Simulation summary

Formula & Functional & Remark & Result \\
\hline
the reaction SiCl3I* → SiCl3* + I* on Ni/Si-terminated NiSi(010) (axes b < a < c) & optB88-vdW//rev-vdW-DF2 & the same calculation in rev-vdW-DF2 missed its lab check & forward barrier E$_{a}$,fwd, referenced to the adsorbed reactant 0.30 eV; transition-state energy referenced to the vapour-phase reactant -0.40 eV \\
decomposition step of surface-bound cyclic C(CH$_{2}$CH$_{3}$)CH(O)CHCHCH to cyclic C(CHCH$_{3}$)CH(O)CHCHCH plus adsorbed H on Rh(100) & RPBE//rev-vdW-DF2 & - & forward barrier E$_{a}$,fwd, referenced to the adsorbed reactant 0.49 eV \\